Task: estimate the r²SCAN result for Sc<sub>2</sub>MgN (R-3m) (spin-paired calculation).
Answer: energy of formation -1.1 eV/atom

Task: estimate the r²SCAN result for MnNi<sub>9</sub>Ga<sub>2</sub> (P4/mmm).
Answer: energy of formation -0.2 eV/atom

Task: estimate the r²SCAN result for Pd<sub>4</sub>AuB (C2/m).
Answer: energy of formation -0.2 eV/atom

Q: What does r²SCAN give for Fe6Co (R-3m)?
A: The energy of formation is -0.1 eV/atom.